Simulation summary

(001) V4GaS8 surface (F-43m, No. 216), thickness t = 4.9 Å by SevenNet-l3i5 (machine-learned potential) => surface energy 0.27 J/m²
(10-11) CaZn2As2 surface (P-3m1, No. 164), thickness t = 9.7 Å by PET-OMAD-S (machine-learned potential) => surface energy 0.83 J/m²
(010) Ti2IrCo2Al surface (Amm2, No. 38), thickness t = 7.5 Å by PET-OMat-S (machine-learned potential) => surface energy 2.01 J/m²
B3BiAsSb (P3m1), (11-20) surface, 7.3 Å film by PBEsol => surface energy 1.10 J/m²
LuCuNI (P3m1), (11-20) surface, 7.4 Å film by PBE+D3(BJ) => surface energy 1.00 J/m²
(110) half-Heusler NiMnSb surface, thickness t = 4.1 Å by r2SCAN (remark: doubtful: it includes the strain energy of another functional's geometry) => surface energy 1.29 J/m²
(10-10) TiNbRu4Al2 surface (R-3m, No. 166), thickness t = 6.2 Å by PBE (remark: doubtful: it includes the strain energy of another functional's geometry) => surface energy 2.71 J/m²
(100) FeB-type TiSi surface, thickness t = 12.9 Å by BLYP => surface energy 1.83 J/m²
(0001) Nb3Te4 surface (P63/m, No. 176), thickness t = 3.6 Å by optB88-vdW (remark: doubtful: it includes the strain energy of another functional's geometry) => surface energy 0.53 J/m²
Zr2NbC2N (P-3m1), (10-10) surface, 11.2 Å film by r2SCAN+SOC (remark: doubtful: it includes the strain energy of another functional's geometry) => surface energy 3.47 J/m²
(11-20) CoSi2 surface (P-3m1, No. 164), thickness t = 7.0 Å by PET-MAD-S 1.6 (machine-learned potential) => surface energy 1.45 J/m²
(101) TiTa2Ru3 surface (P4/mmm, No. 123), thickness t = 5.8 Å by PET-OMat-S (machine-learned potential) => surface energy 2.53 J/m²
Mg2Pb (Fm-3m), (110) surface, 19.6 Å film by PBEsol (remark: doubtful: it includes the strain energy of another functional's geometry) => surface energy 0.59 J/m²
(010) PtGe2 surface (Pnnm, No. 58), thickness t = 6.2 Å by r2SCAN (remark: doubtful: it includes the strain energy of another functional's geometry) => surface energy 1.15 J/m²
(010) CdCuGe surface (Ima2, No. 46), thickness t = 6.3 Å by PBE (remark: doubtful: it includes the strain energy of another functional's geometry) => surface energy 0.64 J/m²
(0001) ilmenite-type MgGeO3 surface (R-3, No. 148), thickness t = 18.3 Å by r2SCAN (remark: doubtful: it includes the strain energy of another functional's geometry) => surface energy 1.15 J/m²
CrGeTe2 (Pnnm), (001) surface, 8.2 Å film by PBE => surface energy 0.32 J/m²
(11-20) TiMoN2 surface (P63/mmc, No. 194), thickness t = 4.3 Å by PBE => surface energy 2.36 J/m²
rock-salt MgS (Fm-3m), (110) surface, 11.0 Å film by PET-OMAD-S (machine-learned potential) => surface energy 0.98 J/m²
(10-10) NiAs-type CrSb surface (P63/mmc, No. 194), thickness t = 13.9 Å by r2SCAN (remark: doubtful: it includes the strain energy of another functional's geometry) => surface energy 0.95 J/m²
(010) CaC2-II surface, thickness t = 4.1 Å by PBE (remark: doubtful: it includes the strain energy of another functional's geometry) => surface energy 0.76 J/m²
AuCd3 (Pm-3m), (111) surface, 9.8 Å film by PBE (remark: doubtful: it includes the strain energy of another functional's geometry) => surface energy 0.26 J/m²
WGe (P213), (001) surface, 10.0 Å film by PBE => surface energy 1.69 J/m²
NbCrC (P4/nmm), (100) surface, 7.7 Å film by PBEsol => surface energy 3.53 J/m²